Crystal	Space group	System	Theory	Remark	Result
P vacancy with added F near the interface of Al2O3 on In-terminated InP(001)	-	2.0 Å deep in InP, from interface 1 at its cation-terminated top (001) face bordering Al2O3	HSE06	one site in one model; this method missed its lab check	A_iso(115In) of the atom with the highest spin population, q = -1 3666.4 MHz
hydroxyl-terminated wurtzite ZnO(0001) with bridging OH at a surface density of 5.6 nm⁻²	-	surface Zn atom (bonded to 4 O; 1.3 Å below the adsorbate-free surface's top heavy atom) beside adsorbed atomic O, adsorption density 0.92 nm⁻²	r2SCAN ΔSCF on r2SCAN+rVV10 geometries	the slab has an unscreened polarization field; the slab's own field lowers the top's lines by roughly 0.2 eV against the substrate's; its calibration, in a metal, may not carry over; a bond of the surface opens	Zn 2p3/2 binding energy (referenced to the vacuum level of the adsorbate-free surface, calibrated to one measured line) 1024.79 eV
TaN	P-6m2	iron diffusing by the vacancy mechanism, N-site species + V_N pair, chemical-potential range cut off by elemental precipitation or spontaneous vacancies, stability against other compounds not imposed	PBEsol on r2SCAN geometries	the same calculation in r2SCAN missed its lab check; may not be converged with the cell's size; a lower path may be missing; diffusion in real samples may be far faster	diffusion activation energy at the equilibrium vacancy concentration under Ta-rich conditions 3.78 eV; diffusion activation energy at the equilibrium vacancy concentration under N-rich conditions 6.45 eV
glassy Ga2O3	-	O vacancy (charge +1)	LAK on r2SCAN geometries	not checked against measurements; a learned potential made the glass; such forms are almost never the stable ones; some sites may ionize in a larger cell; some sites aren't minima in HSE06	rms width of the whole ESR spectrum from In, Ga and H hyperfine splittings (mean of 36 sites) 111.6 mT; rms width of the whole ESR spectrum from In, Ga and H hyperfine splittings (smallest of 36 sites) 49.2 mT; maximum standard deviation of the full EPR spectrum due to In, Ga and H hyperfine coupling among 36 sites 218.8 mT; SD (1σ) of the rms width of the whole EPR hyperfine pattern (In, Ga and H nuclei, 36 sites) 41.1 mT